DFT results

Crystal & Space group & Case & Theory & Remark & Result & experiment \\
\hline
rhombohedral As4 In7 P2 Sb1 & #160 & - & PBEsol & - & formation enthalpy -0.16 eV atom⁻¹ & - \\
tetragonal CoPt$_8$ intermetallic & #139 & (001) in-plane biaxial strain of +1.5%, no out-of-plane cell relaxation & TM & - & near-Fermi-level density of states (DOS, window half-width ≈ 0.2 eV) 1.168 states/eV per atom; near-E$_F$ spin polarization -14.98 %; maximum spin magnetic moment on a single atom 2.206 μ_B & - \\
orthorhombic Al2 As1 Ga4 Sb5 & #21 & - & HISS & - & near-Fermi-level density of states (DOS, window half-width ≈ 0.4 eV) 0.294 states/eV per atom & - \\
tetragonal magnesium rhodium silicide (MgRh$_2$Si) & #123 & - & rSCAN & - & volume 13.8 Å³ per atom & - \\
orthorhombic Cl1 F3 Pd1 Rb2 & #38 & [001], [010] shear strain component = +4.5% & r²SCAN & without LO-TO splitting & highest Γ-point phonon frequency 508 cm^-1 & - \\
NbV3O10 & Pm & - & r2SCAN+D3(BJ) & doubtful: the cell and its end members may not have kept one structure & E$_{mix}$ (ref. V$_2$O$_5$ and Nb$_2$O$_5$, both P21/m) 14.42 meV per atom & - \\
orthorhombic beryllium cadmium oxide (BeCdO$_2$) & #31 & - & HSE06 & - & formation enthalpy -1.79 eV atom⁻¹ & - \\
HfS & P63/mmc & on the lattice of TiS & HSEsol & without LO-TO splitting & highest Γ-point phonon frequency 475 cm^-1 & - \\
trigonal As5 P3 & #156 & +3% strain along the [11$\bar{2}$0] axis, no transverse cell relaxation & r2SCAN+D3(BJ) & without LO-TO splitting & highest Γ-point phonon frequency 395 cm^-1 & - \\
Y2InAlS6 & R3 & - & TM & - & volume 22.0 Å³ per atom & - \\
tetragonal C1 Hf3 N3 Ti1 & #123 & - & r²SCAN & - & density 11.66 g cm⁻³; ⟨d$_{NN}$⟩ 2.211 angstrom; unit-cell edge length a 3.166 angstrom; unit cell dimension c 9.060 angstrom; average of the 6 shortest interatomic distances from the Ti site 2.249 angstrom & - \\
tetragonal carbon dioxide (CO$_2$) & #119 & - & r2SCAN+D3(BJ) & - & lowest zone-center optical phonon frequency (negative if imaginary) 193.1 cm^-1; direction-averaged optical dielectric constant 2.965; mean long-wavelength refractive index 1.722; birefringence (n$_e$ − n$_o$) -0.003 & CO2 (cubic): refractive index 1.4 (at 589 nm, solid CO2) \\
trigonal magnesium cadmium zinc oxide (MgCdZnO$_3$) & #156 & at 10 GPa & r²SCAN & - & unit-cell edge length a 3.225 angstrom; unit cell dimension c 8.229 angstrom; density 5.602 g cm⁻³; ⟨d$_{NN}$⟩ 1.955 angstrom; shortest Cd nearest-neighbour distance 2.131 angstrom; longest Cd bond length in the first coordination shell 2.149 angstrom & - \\
orthorhombic Cu2 Ge1 S2 Se1 & #44 & - & r²SCAN & - & longest Ge bond length in the first coordination shell 2.463 angstrom & - \\
monoclinic B2 Ba2 O6 Sr1 & #12 & - & SevenNet-0 (machine-learned potential) & - & lowest zone-center optical phonon frequency (negative if imaginary) 75.39 cm^-1 & - \\
rhombohedral Li1 Nb1 O6 Te1 & #146 & - & PET-OMat-S (machine-learned potential) & - & volume 11.9 Å³ per atom & - \\